First-principles data

Crystal & Space group & Functional & Result \\
\hline
Fe3Am(BO3)4 & C2, monoclinic & r2SCAN+U & electrons per atom (filled shells, B 2p) 1.0; band centre from the valence band top (filled shells, B 2p) -5.93 eV; electrons per atom (filled shells, O 2p) 5.0; band centre from the valence band top (filled shells, O 2p) -4.32 eV \\
Ag3MnCr8S16 & R3m, rhombohedral & DFT-r2SCAN & electrons per atom (filled shells, S 3p) 4.7; band centre from the Fermi level (filled shells, S 3p) -3.14 eV \\
Sc2NbCo2 & Immm & DFT-r2SCAN & electrons per atom (filled shells, Sc 3d) 1.8; band centre from the Fermi level (filled shells, Sc 3d) -1.81 eV; electrons per atom (filled shells, Nb 4d) 4.6; band centre from the Fermi level (filled shells, Nb 4d) -2.17 eV; electrons per atom (filled shells, Co 3d) 7.9; band centre from the Fermi level (filled shells, Co 3d) -2.12 eV \\
Sc3VO & P4/mmm, tetragonal & DFT-r2SCAN & electrons per atom (filled shells, Sc 3d) 1.8; band centre from the Fermi level (filled shells, Sc 3d) -1.64 eV; electrons per atom (filled shells, V 3d) 3.8; band centre from the Fermi level (filled shells, V 3d) -1.31 eV; electrons per atom (filled shells, O 2p) 5.0; band centre from the Fermi level (filled shells, O 2p) -6.75 eV \\
La4Rh3Pt & Pmm2 & DFT-r2SCAN & electrons per atom (filled shells, Pt 5d) 8.9; band centre from the Fermi level (filled shells, Pt 5d) -3.54 eV \\
Y3Sb5O12 & I-43m, cubic & DFT-r2SCAN & electrons per atom (filled shells, Y 4d) 1.1; band centre from the valence band top (filled shells, Y 4d) -3.28 eV; electrons per atom (filled shells, Sb 5s) 1.5; band centre from the valence band top (filled shells, Sb 5s) -5.96 eV; electrons per atom (filled shells, Sb 5p) 1.6; band centre from the valence band top (filled shells, Sb 5p) -3.31 eV \\
Ti4CuGa3 & P4/mmm, tetragonal & DFT-r2SCAN & electrons per atom (filled shells, Ti 3d) 3.0; band centre from the Fermi level (filled shells, Ti 3d) -1.58 eV; electrons per atom (filled shells, Cu 3d) 9.6; band centre from the Fermi level (filled shells, Cu 3d) -3.40 eV; electrons per atom (filled shells, Ga 4s) 1.1; band centre from the Fermi level (filled shells, Ga 4s) -7.01 eV \\
V4Al3 & I4/mmm, tetragonal & DFT-r2SCAN & electrons per atom (filled shells, V 3d) 4.0; band centre from the Fermi level (filled shells, V 3d) -1.33 eV; electrons per atom (filled shells, Al 3p) 2.3; band centre from the Fermi level (filled shells, Al 3p) -3.15 eV \\
Sc5MgAu6 & Immm, orthorhombic & DFT-r2SCAN & electrons per atom (filled shells, Sc 3d) 1.9; band centre from the Fermi level (filled shells, Sc 3d) -2.51 eV; electrons per atom (filled shells, Au 5d) 9.6; band centre from the Fermi level (filled shells, Au 5d) -5.21 eV \\
AgCuCdSnSe4 & I-4 & r2SCAN+rVV10 & electrons per atom (filled shells, Ag 4d) 9.8; band centre from the Fermi level (filled shells, Ag 4d) -3.61 eV; electrons per atom (filled shells, Cu 3d) 9.8; band centre from the Fermi level (filled shells, Cu 3d) -1.73 eV; electrons per atom (filled shells, Cd 4d) 10; band centre from the Fermi level (filled shells, Cd 4d) -8.73 eV \\
CeNiP & P6_3/mmc, hexagonal & DFT-r2SCAN & electrons per atom (filled shells, P 3p) 3.8; band centre from the Fermi level (filled shells, P 3p) -3.72 eV \\
BaCuSn2 & Cmcm & DFT-r2SCAN & electrons per atom (filled shells, Sn 5p) 3.2; band centre from the Fermi level (filled shells, Sn 5p) -2.89 eV \\
TiPtCuAu & I-4m2 & DFT-r2SCAN & electrons per atom (filled shells, Ti 3d) 2.9; band centre from the Fermi level (filled shells, Ti 3d) -2.78 eV; electrons per atom (filled shells, Pt 5d) 9.0; band centre from the Fermi level (filled shells, Pt 5d) -4.20 eV; electrons per atom (filled shells, Cu 3d) 9.7; band centre from the Fermi level (filled shells, Cu 3d) -3.22 eV \\
Sr3CoIrO6 & C2/c, monoclinic & r2SCAN+U & electrons per atom (filled shells, Co 3d) 7.2; band centre from the valence band top (filled shells, Co 3d) -3.86 eV; electrons per atom (filled shells, Ir 5d) 6.7; band centre from the valence band top (filled shells, Ir 5d) -3.51 eV; electrons per atom (filled shells, O 2p) 5.2; band centre from the valence band top (filled shells, O 2p) -3.53 eV \\
LuNpPO & Pmc2_1, orthorhombic & DFT-r2SCAN & electrons per atom (filled shells, Lu 5d) 1.7; band centre from the Fermi level (filled shells, Lu 5d) -3.60 eV; electrons per atom (filled shells, Lu 4f) 14; band centre from the Fermi level (filled shells, Lu 4f) -5.35 eV; electrons per atom (filled shells, Np 6d) 1.9; band centre from the Fermi level (filled shells, Np 6d) -3.70 eV \\
Sc2HfTiN4 & P2/m & DFT-r2SCAN & electrons per atom (filled shells, N 2p) 4.2; band centre from the Fermi level (filled shells, N 2p) -4.82 eV \\